compound	symmetry	system	method	remark	Zr-91 spin-dipolar hyperfine constant A_dip (A∥ = A_iso + 2A_dip) [MHz]
hafnium zirconate (HfZrO4)	Pc, no. 7	La at the Hf position complexed with an O monovacancy (LaHf–VO), polar orthorhombic phase, Hf and Zr in alternate (001) planes, charge -2, spin 1/2, on the O site with 2 Hf and 1 Zr at a mean 2.11 Å, about C1 symmetry, nucleus: Zr with 6 O at 2.05 to 2.38 Å, 5.06 Å from the atom with the most spin	r2SCAN on HSE06 geometries	hardly checked against measurements for such a metal; the orbital term is left out, and may be large; the isotropic part lacks core polarization; in a test radical the isotropic part was over 25% off the all-electron value	1.47
monoclinic zirconium(IV) oxide	P2_1/c, no. 14	Nb at the Zr position complexed with interstitial H (Nb_Zr–H_i), charge +1, spin 1/2, about C1 symmetry, nucleus: Zr with 7 O at 2.05 to 2.26 Å, 3.54 Å from the atom with the most spin	r2SCAN on HSE06 geometries	hardly checked against measurements for such a metal; the isotropic part lacks core polarization; in a test radical the isotropic part was over 25% off the all-electron value	-0.40